First-principles data

At the DFT (PBEsol) level, a (100)-oriented film of RuO₂ (ca. 11 Å thick, outermost oxygen exchanged for selenium) shows a mean nearest-neighbour distance of 1.984 Å, a geometric thickness (center to center of the outermost atoms) of 12.60 Å and a distance from a substituent to the closest unsubstituted atom of the slab of 2.404 Å.

According to DFT (r2SCAN), a SiC(112̄0) slab (space group R3m) (6.2 Å thick film) (remark: doubtful) has a WF of 4.8 eV. In experiments on SiC (4H, P63mc), the work function is 4.5 eV.

According to DFT (PBE), a (100) film of SrCdGeTe4 (about 13 Å thick (on the ordered crystal's own axes), with S for the outermost Te) has an E_vac − E_VBM of 5.3 eV.

According to PET-OMAD-S (machine-learned potential), a BiSb₃(112̄0) slab (space group R3m) (8.7 Å thick film) has a surface formation energy of 0.4 J m⁻².

According to PET-OMat-S (machine-learned potential), ordered In₀.₈Al₀.₂P₀.₂As₀.₈ (space group Cm) has a V/N of 28 Å³ per atom.

At the SevenNet-l3i5 (machine-learned potential) level, TiRuO₄ (space group Cmmm) shows a V/N of 11 Å³ per atom.

At the DFT (PBEsol) level, neutral V(B) in CaB₆ (space group Pm3̄m) (56-atom simulation cell, B-rich chemical potentials) shows a formation energy E_f of 4.4 eV.

According to DFT (PBEsol), an Ag₃PS₄(100) slab (space group Pmn2₁) (7.5 Å thick film) has a mean nearest-neighbour distance of 2.193 Å, a vertical distance between the film's topmost and bottommost nuclei of 7.228 Å and a separation of the closest pair of atoms of 2.021 Å.

According to DFT (LDA), a PdNi₃(110) slab (space group Pmmm) (4.1 Å thick film) has a magnetic moment per atom of 0.6 μB per atom.

At the optB88-vdW level, neutral V(Sb) (site 2 of 3) in BiSb₃Te₆ (space group Cm) (30-atom supercell, elemental reference states) shows a formation energy E_f of 1.9 eV.

At the PBE+D3(BJ) level, W₂MoS₆ (space group Cm) shows an a of 16.40 Å, a lattice constant b of 3.157 Å, a length of lattice vector c of 6.296 Å, a D_calc of 6.982 g/cm³, a mean nearest-neighbour distance of 2.403 Å and a conventional-cell β of 106.8 deg.

According to DFT (PBE), Ru3CoAl6 (space group P3m1) has a D(E) averaged from about 0.4 eV below to about 0.4 eV above E_F of 0.563 states/eV per atom.

According to revPBE+D3(BJ), an InC(0001) slab (space group P6₃/mmc) (10.0 Å thick film) has a WF of 4.1 eV.

At the WC level, a (112̄0)-oriented film of MoB₂ (thickness: approx. 11 Å) shows a D(E) averaged from about 0.2 eV below to about 0.2 eV above E_F of 0.504 states/eV per atom.

According to r2SCAN+D3(BJ), W4Se7S (space group R3m) has a computed bandgap of 1.1 eV.

At the DFT (PBEsol) level, a B27-TiB(010) slab (7.6 Å thick film) shows a surface formation energy of 3.5 J m⁻².